Compound  Symmetry  System  Method  Remark  Result
hexagonal germanium(IV) nitride (Ge₃N₄)  P6₃/m  β-Si3N4-type structure, in tension along [0001], other stresses relaxed  DFT (PBEsol)  the same calculation in r2SCAN missed its lab check  ideal tensile strength (first maximum of the true stress) 34.7 GPa
wurtzite ZnO  P63mc  Ag on Zn's site next to S on O's site, in its lowest form at each charge  DD-r²SCAN  not checked against measurements  charge-state -1 relaxation volume, Fermi level pinned to the valence band edge 16.7 Å³; V_rel (q = -1, EF = CBM) 14.3 Å³; slope of defect formation energy vs. (001) biaxial tensile strain, charge state -1, Fermi level at VBM -151 meV/%; rate of change of the formation energy with uniaxial-stress tensile strain along [100], q = -1, Fermi energy at the valence band edge, lowest value over orientations -50 meV/%; max. dE_f/dε over orientations (uniaxial stress ∥ [100], tensile ε > 0, q = -1, EF = E_VBM) -37 meV/%